DFT results

[DFT-PBEsol] monoclinic Ta₂VFeCo₂ (No. 12): electronic DOS in a window of about ±0.2 eV centered on the Fermi energy = 1.131 states/eV per atom
[rSCAN] cubic YAl (No. 221): electronic DOS in a window of about ±0.2 eV centered on the Fermi energy = 0.329 states/eV per atom, average Fermi velocity = 6.003 10⁵ m/s